At the HSE12 level, Pt₇Ni₅ in Pmm2, no. 25 (under biaxial strain of +2% in the (010) plane) shows a net spin moment of 0.6 μB/atom. According to WC, LaMnIn₅ in P4/mmm, no. 123 (+1% equibiaxial strain in (100), other strain components zero) has a net spin moment of 0.4 μB/atom. According to DFT-HSE06, RbCrSe₂ in R3̄m, no. 166 (90° spin spiral) has a net spin moment of 0.0 μB/atom. According to DFT-r2SCAN, Co₃Pd₅ in P4/mmm, no. 123 has a net spin moment of 1.0 μB/atom. According to DFT-PBEsol, MgMnCoPt in F4̄3m, no. 216 has a net spin moment of 1.0 μB/atom. At the HISS level, BaCr₂O₅ in Pmmn, no. 59 (+3% [001] uniaxial strain) shows a net spin moment of 0.0 μB/atom. At the DFT-r2SCAN level, NbCo₆Mo in P4/mmm, no. 123 shows a net spin moment of 0.7 μB/atom. At the DFT-r2SCAN level, Fe₄GaAl₅ in P4/mmm, no. 123 (AFM, alternating (110) planes) shows a net spin moment of 0.0 μB/atom. At the DFT-r2SCAN level, Mn2PtAl3 in Pmmm (spins up-up-down-down) (remark: doubtful: it relaxed to a cell whose proportions differ from the given one's by over 8%) shows a net spin moment of 0.0 μB/atom. According to LDA (VWN), MnCoSi in I4mm, no. 107 has a net spin moment of 0.7 μB/atom. At the DFT-r2SCAN level, CrRh6Sn in P4/mmm shows a net spin moment of 0.1 μB/atom. At the DFT-r2SCAN level, CrPt2Cd in P4/mmm (-1.2% uniaxial strain along [110]) shows a net spin moment of 0.0 μB/atom.